PET-MAD-S 1.6 (machine-learned potential) predicts that KCs2At3 (P-3m1, #164) (remark: doubtful: it relaxed to a cell whose proportions differ from the given one's by over 8%; without LO-TO splitting) has a top zone-centre optical mode of 111 1/cm. HSE predicts that SnNa2TeO6 (R-3, #148) has a ΔHf of -1.5 eV per atom. r²SCAN predicts that intermetallic RhCu2Ga (P4/mmm, #123) has a phonon-limited basal-plane resistivity at 300 K of 9.191 uOhm cm, a c-axis resistivity due to electron-phonon scattering at 300 K of 17.73 uOhm cm, a λ of 0.229 and a conduction-electron mean free path at 300 K of 15.61 nm. DFT-LDA gives intermetallic Ti2Mn2Ru (R-3m, #166) a total magnetic moment per atom of 0.8 μ_B/atom. rVV10 gives beryllium zinc bromide (BeZnBr4) (I222, #23) a shear modulus (VRH average) of 5.84 GPa, a VRH Young's modulus of 15.27 GPa, a maximum phonon frequency at Γ (simulation cell) of 461.6 1/cm and a Poisson's ratio (Voigt–Reuss–Hill average) of 0.307. GGA-PBEsol predicts that intermetallic TiAgNiAl (F-43m, #216) has a mean density of states in a window of roughly ±0.2 eV centred on EF of 0.555 states/eV per atom, an average Fermi velocity of 3.235 10⁵ m/s, a shear modulus (VRH average) of 39.39 GPa, a VRH Young's modulus of 108.8 GPa, a second-order elastic constant C11 of 172.2 GPa and a second-order elastic constant C12 of 143.5 GPa. DFT-LDA predicts that intermetallic CaY3Pt4Mg2 (C2, #5) (remark: doubtful: it includes the strain energy of another functional's geometry) has a ΔHf of -1.0 eV per atom. GGA-PBEsol gives intermetallic Pd3NiZn2 (P4/mmm, #123) a mean density of states in a window of roughly ±0.4 eV centred on EF of 0.743 states/eV per atom, a degree of spin polarisation around EF of -42.85 %, a maximum phonon frequency at Γ (simulation cell) of 239.3 1/cm and a largest on-site spin moment of 0.569 Bohr magnetons. SevenNet-0 (machine-learned potential) predicts that KGeO6I (P312, #149) has a shear modulus (VRH average) of 26.56 GPa, a VRH Young's modulus of 68.79 GPa, a second-order elastic constant C11 of 158.5 GPa, a second-order elastic constant C12 of 71.90 GPa, a second-order elastic constant C13 of 19.83 GPa and a second-order elastic constant C33 of 55.30 GPa. HSE gives Rb2AuCl (Cmcm) (+1.2% uniaxial strain along [010]) an atomic volume of 38 Å^3/atom. GGA-PBEsol predicts that chromium platinum nitride (Cr3PtN) (Pm-3m, #221) (remark: not the ground state; doubtful) has a mean density of states in a window of roughly ±0.4 eV centred on EF of 1.246 states/eV per atom. r²SCAN predicts that Hf2GaN (R-3m) (remark: without LO-TO splitting) has a top zone-centre optical mode of 528 1/cm. r²SCAN predicts that half-Heusler RuTaSb (+2.4% [001] uniaxial strain) has an atomic volume of 20 Å^3/atom. r²SCAN+rVV10 gives cobalt aluminum silicide (Co4Al3Si) (Im-3m, #229) an atomic volume of 11 Å^3/atom. GGA-PBEsol predicts that scandium gallium aluminum nitride (ScGaAlN3) (I4mm, #107) (at 4 GPa) has an atomic volume of 10 Å^3/atom. r²SCAN gives Ba2Ca4Se5S (C2) a relative permittivity εr (electronic contribution, averaged over directions) of 4.927 and a direction-averaged n(0) of 2.220.